Simulation summary

Within r²SCAN, TaV3O8 (No. 38) (uniaxial strain ∥ [010]: +0.5%) is found to have a total magnetic moment per atom of 0.33 Bohr magnetons per atom. Within MACE-MPA-0 (machine-learned potential), PtCuAl (No. 156) is found to have an elastic modulus C44 of 55.00 GPa, a Poisson's ratio (Hill) of 0.352, a longitudinal wave velocity of the polycrystalline aggregate of 4.387 km/s, a v_t (polycrystal) of 2.095 km/s and a Debye temperature (elastic) of 288.8 K.